Computed values

SrAuBi2 [P4/nmm, no. 129] by MACE-MPA-0 (machine-learned potential) → volume per atom 30 A^3/atom
ordered Ba0.75Sr0.25SbH [P1, no. 1] by PET-OMat-S (machine-learned potential) → bulk modulus B 27 GPa
ordered SnS1.6Se0.4 [P-3m1, no. 164], substitutional arsenic on the sulfur site (site 3 of 4), 1/24 substitution by LDA (remark: doubtful: it includes the strain energy of another functional's geometry) → ΔE_sub 2.0 eV
ordered In0.5Al0.5P0.5Sb0.5 [Pmm2, no. 25] by r²SCAN → cell length a 4.251 Å, unit cell dimension b 4.252 Å, unit-cell parameter c 18.06 Å